Calculated properties

At the r2SCAN meta-GGA level, YAlTiO5 (No. 55) (remark: without LO-TO splitting) shows a highest zone-center phonon of 909 cm⁻¹.